Si(100)-(2×1):Cl with one Cl on each dimer atom, etch step (*Si)2(*SiCl)SiCl + Br(g) → Si-Br-Si, with the radical bridging the two atoms whose bond has parted (Br• breaking the Si-Si dimer bond), cell area 1.18 nm² | HSE06-D3(BJ)//r²SCAN+rVV10 (remark: this method missed its lab check on barriers; a barrierless path may exist; other bonds change too; semilocal DFT tends to lower or remove radicals' barriers; the path was followed in a higher electronic state; the saddle covers only part of the step; without the halogen atom's spin-orbit coupling) | relative energy of the transition state, with the separated reactants as zero: 0.02 eV
wurtzite GaN (space group P63mc), B on Ga's site next to interstitial Ga, charge 0, spin 1/2, about Cs symmetry, nucleus: N with 4 Ga at 1.94 to 1.95 Å, 3.74 Å from the atom with the most spin, mean of 2 alike | r²SCAN on HSE06 geometries (remark: in a test radical the isotropic part was over 25% off the all-electron value) | ¹⁴N isotropic hyperfine coupling constant: 11.2 MHz | ¹⁴N dipolar HFCC A_dip (A∥ = A_iso + 2A_dip): 1.43 MHz